First-principles data

compound; system; method; remark; result
amorphous SiO2 surface bearing 4.1 OH per square nanometre; etch step (*O)3Si(OH) + H2O(g) + H2O(g) → (*O)2Si(OH)2 + *OH + H2O(g) (H2O breaking the Si-O back bond, with a second H2O as the proton's relay), at a site where one Si atom starts bonded to O at 1.59, O at 1.61, O at 1.64, O at 1.65 Å, 1.45 nm² cell; RPBE//r2SCAN+rVV10; "not checked against measurements; a better way to the gas may need less; one patch of a glass that a learned potential made; one site of one small amorphous model; the surface is metastable, as it has a lower form"; product desorption energy 0.25 eV
(2×1) phase of H-covered Si(001); "reaction H* + H* → H2(g) (recombinative desorption; both atoms leave one Si atom) with both atoms from the first of two neighbouring top atoms that aren't dimerised (SiH-H and SiH-H), 2.36 nm² cell"; HSE06-D3(BJ)//r2SCAN+rVV10; "not checked against measurements; includes a rearrangement after desorption"; desorption energy of the gaseous product -0.09 eV